Computed values

Compound, Space group, Case, Functional, Remark, Result
trigonal YSc4GaN6, P3m1, -, WC, doubtful: it includes the strain energy of another functional's geometry, ΔEf -1.68 eV per atom
NiCo6Ge, P-6m2, -0.75% biaxial strain in the (0001) plane, DFT (PBEsol), -, ε⊥ (normal to the (0001) plane) 0.507 %
monoclinic Ca2FeBiO6, C2/m, -, PET-OMat-S (machine-learned potential), not the ground state, lowest zone-center optical phonon frequency (negative if imaginary) -45.47 cm^-1
monoclinic Mo3VS2Se6, Pm, -, mBEEF, doubtful: it includes the strain energy of another functional's geometry, ΔEf -0.65 eV per atom